DFT results

Compound, Symmetry, Case, Theory, Result
TiSnAg2S4(010) surface, "Pmn2_1, #31", thickness t = 13.1 Å, HSE06, calculated smallest direct gap 1.911 eV
TiCs2Br5I, "I4mm, #107", -, r2SCAN, hole mass (harmonic mean over directions) 0.948 m_e
corundum-type V2O3, R-3c, "Cd substituting for V, 1 in 16", HSE06, net spin moment of the cell 29 μB; largest spin moment on one atom 1.692 μB
CuHfGe2(100) surface, "P4/nmm, #129", thickness t = 9.4 Å, r2SCAN, surface energy 1.81 J/m²
Ga2Co2V3, "R-3m, #166", "tantalum at the vanadium position (next to 4 Co, 6 Ga and 4 V), 1 out of 12", PBEsol, substitution energy 0.80 eV
Ga5N2PAs2, Cm, "neutral Ga vacancy (next to 1 N), 30-atom cell, from the pure elements", PBEsol, formation energy 1.78 eV
Sn2BaO3(001) surface, "Imma, #74", thickness t = 5.1 Å, r2SCAN, electron affinity 2.75 eV
Ni3Co2RuTa2, "Amm2, #38", -, rev-vdW-DF2, density of states within about 0.4 eV of the Fermi level 0.781 states/eV per atom; spin polarisation near the Fermi level -23.36 %; largest spin moment on one atom 0.543 μB